Computed values

Compound & Case & Functional & Remark & Optical permittivity perpendicular to c & Optical permittivity along c \\
\hline
(Mg, Mo)-codoped w-GaN with Mg on 25% and Mo on 8.33% of cation sites & stress-free, Ga$_{32}$Mg$_{12}$Mo$_4$N$_{48}$ SQS supercell, one configuration & r²SCAN+rVV10 & this method missed its lab check; the gap is narrow, which makes responses unsure & 6.26 & 6.42 \\
wurtzite Al0.67Sc0.33N with Be on 12.5% of the cation sites and compensating vacancies on 4.17% of the N sites & stress-free, one quasi-random Al26Sc16Be6N46 cell & DFT (LDA) & the same calculation in r2SCAN+rVV10 missed its lab check & 5.51 & 5.93 \\
Al$_{0.67}$Sc$_{0.33}$N (wurtzite), La content 16.7% of cation sites & (0001) film, +3% biaxial strain, one Al$_{24}$Sc$_{16}$La$_8$N$_{48}$ SQS & DFT-PBEsol & the same calculation in r2SCAN+rVV10 missed its lab check & 6.43 & 6.72 \\
(Ca, Hf)-codoped w-AlN with Ca on 16.7% and Hf on 16.7% of cation sites & (0001) film, +1% biaxial strain, one Al$_{32}$Ca$_8$Hf$_8$N$_{48}$ SQS & DFT-r2SCAN & the same calculation in r2SCAN+rVV10 missed its lab check & 4.93 & 5.11 \\
wurtzite-structure GaN with 12.5% cation-site occupancy by zirconium and 4.17% charge-compensating metal-site vacancies & stress-free, Ga$_{40}$Zr$_6$N$_{48}$ SQS supercell, one configuration & DFT (LDA) & the same calculation in r2SCAN+rVV10 missed its lab check & 6.07 & 6.22 \\
(Mg, Zr)-codoped w-Al$_{0.75}$Sc$_{0.25}$N with Mg on 4.17% and Zr on 4.17% of cation sites & stress-free, Al$_{32}$Sc$_{12}$Zr$_2$Mg$_2$N$_{48}$ SQS supercell, one configuration & DFT-PBEsol & the same calculation in r2SCAN+rVV10 missed its lab check & 5.39 & 5.70 \\
wurtzite AlN with Si on 6.25% of the cation sites and compensating vacancies on 2.08% of the cation sites & (0001) film at +2% biaxial strain, one quasi-random Al44Si3N48 cell & DFT-PBEsol & the same calculation in r2SCAN+rVV10 missed its lab check & 4.62 & 4.81 \\
wurtzite AlN with Zr on 6.25% of the cation sites and compensating vacancies on 2.08% of the cation sites & (0001) film at -3% biaxial strain, one quasi-random Al44Zr3N48 cell & DFT-r2SCAN & the same calculation in r2SCAN+rVV10 missed its lab check & 4.39 & 4.66 \\
w-Al$_{0.67}$Sc$_{0.33}$N:(Hf,C) with Hf substituting 4.17% of cations and C substituting 4.17% of anions & stress-free, Al$_{30}$Sc$_{16}$Hf$_2$C$_2$N$_{46}$ SQS supercell, one configuration & DFT-HSE06 & the same calculation in r2SCAN+rVV10 missed its lab check & 4.97 & 5.27 \\
(Be, Zr)-codoped w-AlN with Be on 4.17% and Zr on 4.17% of cation sites & stress-free, Al$_{44}$Be$_2$Zr$_2$N$_{48}$ SQS supercell, one configuration & DFT-PBEsol & the same calculation in r2SCAN+rVV10 missed its lab check & 4.76 & 5.02 \\
(Mg, Ta)-codoped w-AlN with Mg on 16.7% and Ta on 8.33% of cation sites & (0001) film, 0% biaxial strain, one Al$_{36}$Mg$_8$Ta$_4$N$_{48}$ SQS & r²SCAN+rVV10 & this method missed its lab check & 4.57 & 4.82 \\
B4 AlN with 8.33% As occupancy of the anion site & variable-cell relaxation to zero stress, Al$_{48}$N$_{44}$As$_4$ supercell & r²SCAN+rVV10 & this method missed its lab check & 4.68 & 5.01 \\
AlN (wurtzite), Sc content 12.5% of cation sites & stress-free, Al$_{42}$Sc$_6$N$_{48}$ SQS supercell, one configuration & DFT-PBEsol & the same calculation in r2SCAN+rVV10 missed its lab check & 4.87 & 5.13 \\
AlN (wurtzite), In content 8.33% of cation sites & (0001) film, +3% biaxial strain, one Al$_{44}$In$_4$N$_{48}$ SQS & DFT (LDA) & the same calculation in r2SCAN+rVV10 missed its lab check & 4.77 & 4.93 \\
(Ca, Si)-codoped w-Al$_{0.75}$Sc$_{0.25}$N with Ca on 4.17% and Si on 4.17% of cation sites & stress-free, Al$_{32}$Sc$_{12}$Si$_2$Ca$_2$N$_{48}$ SQS supercell, one configuration & DFT-r2SCAN & the same calculation in r2SCAN+rVV10 missed its lab check & 4.84 & 5.03 \\
(Mg, Ge)-codoped w-GaN with Mg on 4.17% and Ge on 4.17% of cation sites & stress-free, Ga$_{44}$Mg$_2$Ge$_2$N$_{48}$ SQS supercell, one configuration & DFT-HSE06 & the same calculation in r2SCAN+rVV10 missed its lab check & 5.05 & 5.19 \\
ZnO (wurtzite), Cd content 16.7% of cation sites & stress-free, Zn$_{40}$Cd$_8$O$_{48}$ SQS supercell, one configuration & r²SCAN+rVV10 & this method missed its lab check & 4.81 & 4.84 \\
B4 ZnO with 4.17 uncompensated O vacancies per 100 O sites & variable-cell relaxation to zero stress, Zn$_{48}$O$_{46}$ supercell & DFT-HSE06 & the same calculation in r2SCAN+rVV10 missed its lab check & 3.97 & 4.04 \\
wurtzite AlN with Mg on 12.5% of the cation sites and compensating vacancies on 4.17% of the N sites & stress-free, one quasi-random Al42Mg6N46 cell & r²SCAN+rVV10 & this method missed its lab check & 4.44 & 4.71 \\
(Zn, Si)-codoped w-GaN with Zn on 8.33% and Si on 8.33% of cation sites & (0001) film, 0% biaxial strain, one Ga$_{40}$Zn$_4$Si$_4$N$_{48}$ SQS & r²SCAN+rVV10 & this method missed its lab check & 5.35 & 5.54 \\
wurtzite AlN doped with Y (25% of all cation sites), with the dopants restricted to alternating c-planes & variable-cell relaxation to zero stress, Al$_{36}$Y$_{12}$N$_{48}$ supercell & DFT (LDA) & the same calculation in r2SCAN+rVV10 missed its lab check & 5.54 & 5.34 \\
wurtzite GaN with charge-compensating vacancies on 2.08% of cation sites and 2.08% of N sites & variable-cell relaxation to zero stress, Ga$_{47}$N$_{47}$ supercell & DFT-r2SCAN & the same calculation in r2SCAN+rVV10 missed its lab check & 5.61 & 5.65 \\
(Ca, Si)-codoped w-AlN with Ca on 8.33% and Si on 8.33% of cation sites & (0001) film, 0% biaxial strain, one Al$_{40}$Ca$_4$Si$_4$N$_{48}$ SQS & DFT (LDA) & the same calculation in r2SCAN+rVV10 missed its lab check & 4.65 & 4.84 \\
Al$_{0.83}$Sc$_{0.17}$N (wurtzite), In content 4.17% of cation sites & stress-free, Al$_{38}$Sc$_8$In$_2$N$_{48}$ SQS supercell, one configuration & DFT-r2SCAN & the same calculation in r2SCAN+rVV10 missed its lab check & 4.68 & 4.88 \\
wurtzite Al0.67Sc0.33N with Y on 8.33% of the cation sites & (0001) film at +3% biaxial strain, one quasi-random Al28Sc16Y4N48 cell & DFT-PBEsol & the same calculation in r2SCAN+rVV10 missed its lab check & 5.78 & 6.22 \\
(Be, Sn)-codoped w-GaN with Be on 16.7% and Sn on 16.7% of cation sites & stress-free, Ga$_{32}$Be$_8$Sn$_8$N$_{48}$ SQS supercell, one configuration & r²SCAN+rVV10 & this method missed its lab check & 5.75 & 5.96 \\
wurtzite Al0.75Sc0.25N with Ga on 8.33% of the cation sites & stress-free, one quasi-random Al32Sc12Ga4N48 cell & DFT-r2SCAN & the same calculation in r2SCAN+rVV10 missed its lab check & 4.86 & 5.07 \\
(Zn, Hf)-codoped w-Al$_{0.75}$Sc$_{0.25}$N with Zn on 2.08% and Hf on 2.08% of cation sites & stress-free, Al$_{34}$Sc$_{12}$HfZnN$_{48}$ SQS supercell, one configuration & r²SCAN+rVV10 & this method missed its lab check & 4.89 & 5.11 \\
(Ca, Ta)-codoped w-AlN with Ca on 8.33% and Ta on 4.17% of cation sites & stress-free, Al$_{42}$Ca$_4$Ta$_2$N$_{48}$ SQS supercell, one configuration & DFT-PBEsol & the same calculation in r2SCAN+rVV10 missed its lab check & 4.89 & 5.14 \\
wurtzite AlN with Mg on 16.7% of the cation sites and Ti on 16.7% of the cation sites & (0001) film at +1% biaxial strain, one quasi-random Al32Mg8Ti8N48 cell & DFT-r2SCAN & the same calculation in r2SCAN+rVV10 missed its lab check & 4.95 & 5.27 \\
(Li, Sc)-codoped w-ZnO with Li on 16.7% and Sc on 16.7% of cation sites & stress-free, Zn$_{32}$Li$_8$Sc$_8$O$_{48}$ SQS supercell, one configuration & DFT-r2SCAN & the same calculation in r2SCAN+rVV10 missed its lab check & 3.90 & 3.95 \\
(Ca, Ti)-codoped w-GaN with Ca on 16.7% and Ti on 16.7% of cation sites & (0001) film, 0% biaxial strain, one Ga$_{32}$Ca$_8$Ti$_8$N$_{48}$ SQS & DFT-r2SCAN & the same calculation in r2SCAN+rVV10 missed its lab check & 6.01 & 6.14 \\